Calculations on CuMoFe<sub>2</sub>Pt<sub>4</sub> in No. 123 with PBEsol+SOC yield an electronic DOS in a window of about ±0.2 eV centered on the Fermi energy of 0.661 states/eV per atom, a largest local magnetic moment (spin contribution) of 2.865 μ_B and a maximum absolute m<sub>orb</sub> over all atomic sites of 0.069 μ_B.

Calculations on ZrTiSe<sub>4</sub> in No. 12 with r2SCAN yield an E<sub>f</sub> of -1.3 eV/atom.

Calculations on CIN in No. 59 with r²SCAN+D3(BJ)-ATM yield a V/N of 27 A^3/atom.

With PBEsol, we obtain for Co<sub>2</sub>Pt<sub>4</sub>AuCu in No. 99 a V/N of 14 A^3/atom.

With HSE06+D3, we obtain for C<sub>22</sub>H<sub>18</sub>N<sub>4</sub>O<sub>6</sub>S<sub>2</sub> in No. 14 (+1.5% strain applied along the [100] axis) a theoretical lowest direct band-gap energy E<sub>dir</sub> of 2.160 eV.

With HSE06, we obtain for Ag2InAsSe4 in I-4 (on the lattice of Ag2InAsTe4) a mean nearest-neighbor separation of 2.753 angstrom and a Se-site bond length averaged over the 4 nearest neighbours of 2.811 angstrom.

With PBEsol, we obtain for Fe4Pd3Ni in I4/mmm an electronic DOS in a window of about ±0.2 eV centered on the Fermi energy of 0.646 states/eV per atom, a spin polarization near the Fermi level of -52.84 % and a largest local magnetic moment (spin contribution) of 2.817 μ_B.

Calculations on Ti<sub>6</sub>IrCu in No. 200 with SevenNet-l3i5 (machine-learned potential) yield a softest optical mode frequency at q = 0 (negative if unstable) of 108.0 1/cm.

With PBEsol, we obtain for Rb<sub>2</sub>AgBiF<sub>6</sub> in No. 225 (using the Rb<sub>2</sub>AgYF<sub>6</sub> cell parameters) an absorption edge at α = 10 μm⁻¹ of 2.995 eV, a R(589 nm) of 9.828 %, a refractive index at 589 nm of 1.913, an extinction coefficient at 589 nm of 0.000, a refractive index at 193 nm of 1.765 and an extinction coefficient at 193 nm of 0.412.

With HSE06@PBE, we obtain for In3AlP3As in Cm (-1.2% biaxial strain in the (010) plane) a theoretical E<sub>g</sub> of 1.7 eV.

Calculations on Mg<sub>2</sub>AgAlS<sub>4</sub> in No. 40 with PBEsol yield a V/N of 22 A^3/atom.

With PET-OMat-S (machine-learned potential), we obtain for MnGa<sub>2</sub>PO<sub>8</sub> in No. 65 an isotropic shear modulus μ (Hill approximation) of 95.22 GPa, a Young's modulus (Voigt–Reuss–Hill average) of 241.2 GPa, a polycrystalline Poisson's ratio ν (Hill average) of 0.266, a v<sub>L</sub> (polycrystal) of 7.676 km s⁻¹, a transverse sound velocity v<sub>t</sub> of the polycrystalline aggregate of 4.331 km s⁻¹ and a Debye temperature (elastic) of 674.1 K.